| formula | system | functional | remark | band position (harmonic approximation) [1/cm] | harmonic frequency ω of the deuterated analog (D for H) [1/cm] |
|---|---|---|---|---|---|
| α-cristobalite SiO2(101) slab bearing 4.9 single silanols (≡Si-OH) per square nanometer of surface | band of the Si-O stretch of OH bonded to Hf and Si (one mode per cell) at the reacting site before the step O-HfBr3* + H → O-HfBr2* + HBr (earlier: HfBr4 binds at O-H and loses Br as HBr), lateral cell size 1.6 nm² | r2SCAN+rVV10 | such values missed their lab check in r2SCAN+rVV10; less sure, as it couples to atoms that were held | 825 | 808 |